Calculated properties

HfAuAg in P4/nmm; HSE12s; DOS near EF (about ±0.4 eV): 0.357 states/eV per atom
orthorhombic BaMgO₂(001) surface in Pnma, orthorhombic, d_slab = 18.0 Å; HISS+SOC; valence band maximum below the vacuum level: 6.23 eV
Fr2NiHF3 in Fmm2; HSE06; computed band gap: 4.12 eV
orthorhombic CdCl₂SSn in Cmcm, orthorhombic, freestanding sheet, thickness 1 layer; HSE06 (remark: doubtful); conduction-band effective mass: 0.61 m_0
trigonal BaCa₃Pd₈ in P3m1, trigonal, neutral calcium-on-palladium antisite defect (site 1 of 4), 36-atom cell, chemical potentials of the pure elements; PET-OMAD-S (machine-learned potential); ΔEf: 0.25 eV
Co4PtNi in P6/mmm, (11-20) surface, 4.0 Å film; HSE06 (remark: doubtful: the cells may be in different spin or electronic states, so their differences needn't come from the stated change); DOS near EF (about ±0.2 eV): 0.252 states/eV per atom; electron spin polarization in an energy window around EF: -32.89 %; maximum site-projected spin moment: 2.358 Bohr magnetons
VPt3Te8 in P-3m1, Ta substituting for Pt (site 2 of 2), 1 in 9; rVV10; DOS near EF (about ±0.4 eV): 0.592 states/eV per atom; electron spin polarization in an energy window around EF: 38.43 %; net spin magnetisation per cell: 5.743 Bohr magnetons; maximum site-projected spin moment: 1.874 Bohr magnetons
tetragonal Co₃Fe₂Mn(101) surface in P4/mmm, tetragonal, d_slab = 10.7 Å; PBEsol; net magnetic moment μ: 2.33 Bohr magnetons per atom
monoclinic BiLaO₂Se(010) surface in P2₁/m, monoclinic, d_slab = 4.1 Å; HSEsol+SOC; valence band maximum below the vacuum level: 5.21 eV
rhombohedral CGeSi₈ in R3m, rhombohedral, lead substitutional on silicon (site 1 of 8), site fraction 1/32; TPSS (remark: doubtful: it includes the strain energy of another functional's geometry); substitution energy: 2.22 eV
SnGe3Te4 in Pm, Al substituting for Ge (site 2 of 3), 1 in 12; r²SCAN+rVV10; cell parameter a: 7.348 Å; cell length b: 4.231 Å; lattice parameter c: 7.729 Å; average distance from the dopant site to its 3 nearest neighbors: 2.809 Å; volumetric strain based on volume per atom: -0.680 %
monoclinic CoGe₄NiRu₂(010) surface in Cm, monoclinic, d_slab = 5.6 Å; HSE06; computed band gap: 0.00 eV
Hf2TaNbGe2 in Immm, (001) surface, 14.7 Å film; r2SCAN; DOS near EF (about ±0.2 eV): 0.477 states/eV per atom
trigonal Al₂Ga₄NP₅ in P3m1, trigonal; HSE06; computed widest band gap in the vicinity of the Fermi level: 0.543 eV; computed HOMO-LUMO energy gap ΔEHL: 0.543 eV
tetragonal CoMn₄Ti₅ in P4/mmm, tetragonal; SevenNet-l3i5 (machine-learned potential); bulk modulus B0: 224 GPa
monoclinic Ag₂S₅Sr₂Zr in C2/m, monoclinic; BLYP (remark: doubtful: it includes the strain energy of another functional's geometry); ΔHf: -1.47 eV atom⁻¹